DFT results

According to r²SCAN+rVV10, LuAgCd2Se4 (P3m1) has a volume per atom of 26.8 Å3/atom.
According to r²SCAN, from the optical spectrum, BaMg2CoH8 (Pmmm) (wavelength: 633, thickness: 10) has a Drude plasma energy ħω_p of 3.32 eV.
At the HSE level, In<sub>2</sub>ZnGeO<sub>6</sub> (R3) shows an E<sub>f</sub> of -1.58 eV per atom.
At the r²SCAN+rVV10 level, BiSrRb (P4/nmm) shows an E<sub>f</sub> of -0.86 eV per atom.
At the r²SCAN level, In<sub>2</sub>LiSbO<sub>6</sub> (Pmn2<sub>1</sub>) shows a computed E<sub>g</sub> (direct) of 2.62 eV.
According to r²SCAN+rVV10, LiSnBr3 (P63) has a computed E<sub>g</sub> (direct) of 2.85 eV.
According to r²SCAN+rVV10, NiK<sub>2</sub>P (Amm2) has a volume per atom of 25.1 Å3/atom.
At the r²SCAN+rVV10 level, ZnMg<sub>3</sub>Ba<sub>2</sub> (R-3m) shows a volume per atom of 31.1 Å3/atom.